First-principles data

PBEsol predicts that Pb2AsNbO6 (space group Pmm2) has a formation energy per atom of -1.71 eV per atom.
PBE gives Mo4Mn2Ru7 (space group R-3m) a formation energy per atom of 0.18 eV per atom.
RPBE predicts that LaLuTi2O6 (space group P4/mmm) (remark: doubtful: it includes the strain energy of another functional's geometry) has a formation energy per atom of -2.82 eV per atom.
PBEsol predicts that Li2RhAl (space group F-43m) has a formation energy per atom of -0.45 eV per atom.
PBEsol predicts that CdMgSSe (space group R3m) has a formation energy per atom of -0.95 eV per atom.
MACE-MPA-0 (machine-learned potential) gives ordered Sc0.5Al0.5N (space group P-6m2) a formation energy per atom of -1.47 eV per atom.
PBE+D3(BJ)-ATM gives cristobalite-type boron phosphate a formation energy per atom of -2.31 eV per atom.
PBE gives CsLuTi2O6 (space group P4/mmm) a formation energy per atom of -2.81 eV per atom.
PBEsol gives MgZn2S2Se (space group P3m1) a formation energy per atom of -0.95 eV per atom.
LDA predicts that TaNb2WC4 (space group Pmm2) (remark: doubtful: it includes the strain energy of another functional's geometry) has a formation energy per atom of -0.23 eV per atom.
r2SCAN predicts that MgRuPBi (space group R3m) (remark: doubtful: it includes the strain energy of another functional's geometry) has a formation energy per atom of -0.04 eV per atom.
PBEsol predicts that LaNi4Ga (space group P-6m2) has a formation energy per atom of -0.42 eV per atom.
r2SCAN gives ordered SrZr0.5Ti0.5O3 (space group Fm-3m) a formation energy per atom of -3.50 eV per atom.
PET-OMAD-S (machine-learned potential) gives GaB3N3Sb (space group Pmm2) (remark: doubtful: it includes the strain energy of another functional's geometry) a formation energy per atom of -0.17 eV per atom.
PBEsol gives Na2InSn (space group F-43m) a formation energy per atom of -0.14 eV per atom.
PBEsol predicts that a free-standing 2D crystal of InScSTe2 has a formation energy per atom of -0.88 eV per atom.
r2SCAN predicts that ZnPbZr2S6 (space group Pmm2) has a formation energy per atom of -1.23 eV per atom.
PET-OMAD-S (machine-learned potential) gives WZr2TaSi4 (space group Pmmm) a formation energy per atom of -0.33 eV per atom.
r2SCAN predicts that Fe2Co (space group I4/mmm) (remark: not the ground state; doubtful: it includes the strain energy of another functional's geometry) has a formation energy per atom of 0.10 eV per atom.
r2SCAN predicts that MgSnS2 (space group P4/nmm) (remark: doubtful: it includes the strain energy of another functional's geometry) has a formation energy per atom of -0.82 eV per atom.
SevenNet-0 (machine-learned potential) gives Pb6OS5 (space group C2/m) a formation energy per atom of -0.57 eV per atom.
PET-OMAD-S (machine-learned potential) predicts that B2NP (space group R3m) has a formation energy per atom of -0.38 eV per atom.
PBE predicts that Cs2PbZnBr6 (space group Pmm2) has a formation energy per atom of -1.59 eV per atom.
SevenNet-0 (machine-learned potential) gives La4InSnPb4 (space group P4/m) a formation energy per atom of -0.58 eV per atom.